## molybdenum vacancy close to the a-SiO2/ML-MoS2 interface, 3.1 Å into the 2D MoS2 monolayer from interface 1, 6 S nearest neighbours
HSE06+D3(BJ) results
remark: one site in one model; the carrier is trapped on other atoms nearby; a broken-symmetry spin state; this method missed its lab check
isotropic Mo-95 hyperfine coupling constant of the atom with the largest spin density, charge state -1: 56.4 MHz